Calculated properties

At the LAK on r2SCAN geometries level, an O atom (bonded to 4 In; 2.56 Å from the defect) at interstitial H (charge -1; as H on metal; nearest metals Ga at 1.6 Å, In at 2.9 Å, In at 3.1 Å, Zn at 3.2 Å and In at 3.3 Å) in amorphous In-Ga-Zn oxide (In:Ga:Zn = 10:1:1) (remark: such values missed their lab check; a learned potential made the glass; the structure isn't a minimum in HSE06; usually not the lowest form at this charge) shows a ¹⁷O quadrupolar coupling constant C_Q of -2.69 MHz. At the HSE06 on r2SCAN+rVV10 geometries level, a 5-layer stack of H-MoTe2 in AbA CaC AbA BcB CaC stacking (stacking notation starts at the bottom, capitals mark anions) (remark: not checked against measurements) shows a valence-band maximum (VBM) at K vs. vacuum above the slab of -5.208 eV, a layer 1 contribution to the VBM (layers counted from the bottom) of 0.00 %, a layer 2 contribution to the VBM (layers counted from the bottom) of 0.00 %, a layer 3 contribution to the VBM (layers counted from the bottom) of 0.00 %, a layer 4 contribution to the VBM (layers counted from the bottom) of 1 % and a layer 5 contribution to the VBM (layers counted from the bottom) of 99 %. According to r2SCAN+rVV10//rev-vdW-DF2, the reaction Ta(N(CH3)2)5(NH2)* → Ta(HN(CH3)2)(N(CH3)2)4(NH)* on N-terminated ε-TaN(10-11) (remark: the same calculation in rev-vdW-DF2 missed its lab check; only an estimate, as no saddle converged; further bonds break past the saddle) has a reaction barrier measured from the adsorbed reactant of 1.42 eV. At the r2SCAN+rVV10 level, a surface O atom (bonded to 2 Ga; accepting an H bond from N; 1.8 Å below the adsorbate-free surface's top heavy atom; one of 2 alike) beside reacted Hf(NMe2)4 (turned into C8H26HfN4 (with H2 from the slab, on O)) on hydroxylated β-Ga2O3(010) surface with 5.8 terminal and 5.8 bridging OH groups per nm² (adsorbate coverage of 0.73 per nm²) (remark: other products may be lower) shows a shortest O–Ga bond of 1.79 Å, a largest bonded O–Ga distance of 1.84 Å and an accepted H-bond length (H···acceptor, N donor) of 1.73 Å. At the ωB97M-V//ωB97X-D3(BJ) level, gaseous W(CO)3(thf) (name: tricarbonyl(tetrahydrofuran)tungsten) (remark: not checked against measurements) shows an adiabatic IP of 6.57 eV. According to RPBE on r2SCAN geometries, diffusion of interstitial Mg in AlV2C (space group P6_3/mmc) (remark: not checked against measurements; a structure wasn't relaxed in its final electronic state) has an E_m in the (001) plane of 0.42 eV, an upper limit on the migration energy for diffusion in all three dimensions of 6.82 eV, a transition-state solution energy of Mg, highest saddle, vs. elemental bulk Mg of 4.81 eV, an energy of the true interstitial relative to the lowest-energy configuration, in which it occupies a host site of 0.22 eV and a migration barrier for purely interstitial diffusion, without occupying a host lattice site of 0.21 eV. At the HSE level, carbon on the oxygen site with added hydrogen near the interface of a-HfO2 on a-InGaZn4O7 (within non-crystalline HfO2, 0.2 Å from interface no. 1) (remark: one site in one model; a metastable level; the glass itself may hold the carrier; the passivant doesn't stay bonded at the defect; includes a wider rearrangement of the stack; this method missed its lab check) shows a +4/+3 CTL referenced to the VBM of amorphous InGaZn4O7 of 2.34 eV and a +2/+1 CTL referenced to the VBM of amorphous InGaZn4O7 of 2.39 eV. At the level of a mean-field microkinetic model on optB88-vdW//rev-vdW-DF2 (worse than guessing on published processes), thermal ALD of Rh on Rh(111) from Rh(EtCp)(CO)2, then NH3 (doses: 10 Pa for 2 s then 100 Pa for 10 s, with 5 s purges) (remark: this model missed its lab check; the model has no sink for the precursor's carbon, so any that stays limits growth; self-limited growth, with solid C favoured; not yet steady) shows a net Rh gain per ALD cycle at a substrate temperature of 300 °C of 0.23 atoms/nm².